- bare Si(100), with buckled dimers (p(2×2)) versus methylated amorphous SiO2 (a model of SiOCH), with 2.8 Si-CH3 and 1.4 OH per nm², initial uptake of Si2H6 with no inhibitor, precursor pressure at the surface 10 Pa: transition-state theory on rev-vdW-DF2//r²SCAN+rVV10 (no better than guessing on published processes) (remark: this method missed its lab check on sticking probabilities; first steps on ideal surfaces, not a film's selectivity; one patch of a glass that a learned potential made; the slab may have a lower form; this approach missed its lab check on selectivity) log10 of the uptake rate on bare Si over that on SiOCH (400 °C) 10.3